Formula  Symmetry  Case  Functional  Remark  Work function φ [eV]  experiment
WMoTe4  -  Sb_Te (site 2 of 4) in a sheet, on 1 of 24 sublattice sites  DFT (r2SCAN)  doubtful  4.8  -
SrAgCoAs2  P4/nmm  (100) surface, 8.7 Å film  DFT (PBE)  -  3.8  -
(110) tetragonal ScYN2 surface  P4/mmm  11.7 Å thick layer  vdW-DF-C09  -  3.1  -
Y2In  P63/mmc  (10-10) surface, 4.6 Å film  DFT (PBEsol)  -  3.3  -
(001) tetragonal TaNb4N5 surface  I4/m  8.7 Å thick layer  DFT (PBEsol)  -  3.1  -
(100) monoclinic Mo3Ag2 surface  C2/m  13.6 Å thick layer  DFT (LDA)  -  4.3  -
Si2CGe  P3m1  (11-20) surface, 5.1 Å film  DFT (r2SCAN)  -  5.2  -
(010) orthorhombic CrVP2 surface  Imm2  4.7 Å thick layer  DFT (PBE)  doubtful  4.7  -
Ti2Te2P  -  B_P in a sheet, doped with 25% boron  DFT (PBEsol)  -  5.0  -
AuSn4  -  thin (001)-oriented layer, ~10 Å thick, outermost Sn replaced by Bi  DFT (PBE)  -  3.9  -
niobium monohydride (NbH)  -  thin (001)-oriented layer, ~8 Å thick  optB88-vdW  -  3.8  -
(010) orthorhombic Ti5C2N3 surface  Immm  6.4 Å thick layer  DFT (PBE)  -  3.3  -
(100) tetragonal MoGeSi surface  I4mm  11.4 Å thick layer  DFT (PBEsol)  -  4.8  -
(010) orthorhombic HfTa3 surface  Cmmm  9.5 Å thick layer  DFT (PBEsol)  -  4.5  -
Sc2Ge2S5  -  Cl substituting for S (next to 3 Sc) in a sheet, 1 in 20  DFT (PBEsol)  doubtful  4.7  -
(10-10) hexagonal close-packed osmium surface  -  11.8 Å thick layer  DFT (PBEsol)  -  5.2  work function 5.34 eV (single crystal, (10-10) face)